At the PBE0-D3(BJ) level, gaseous GeH3(NiPr2) shows a shortest center-to-ligand Ge-H distance of 1.527 Å, a longest germanium-hydrogen distance from centre to ligand of 1.541 Å, an interatomic distance between the central germanium atom and the nitrogen atom of the ligand of 1.830 Å, an IAO charge on the central Ge of 0.60 e and a net Bader charge on the Ge center of 1.60 e.
At the ωB97X-D3(BJ) level, gaseous GeH2(C2H4)⁻ (doublet, rearranged, anion of: (ethylene)dihydridogermanium) shows a minimum interatomic separation between Ge and H of 1.606 Å and a minimum interatomic separation between Ge and C of 2.102 Å.
At the PBE0-D3(BJ) level, gaseous GeH3(OH) shows a shortest center-to-ligand Ge-H distance of 1.521 Å, a longest germanium-hydrogen distance from centre to ligand of 1.532 Å, an interatomic distance between the central germanium atom and the oxygen atom of the ligand of 1.780 Å, an IAO charge on the central Ge of 0.76 e and a net Bader charge on the Ge center of 1.68 e.
At the PBE0-D3(BJ) level, gaseous GeH3(NHMe) shows a shortest center-to-ligand Ge-H distance of 1.528 Å, a longest germanium-hydrogen distance from centre to ligand of 1.540 Å, an interatomic distance between the central germanium atom and the nitrogen atom of the ligand of 1.834 Å, an IAO charge on the central Ge of 0.63 e and a net Bader charge on the Ge center of 1.60 e.